First-principles data

[r2SCAN] Al2Sc (Fd-3m), free-standing 0.95 nm diameter [110] nanowire, 21 atoms per repeat, as Al14Sc7, 300 K, current along the wire, by projection on atomic spheres (remark: magnetic here, unlike the bulk, perhaps spuriously; another spin state competes): proportion of the total ballistic conductance G_bal on atoms with reduced coordination = 82.0 %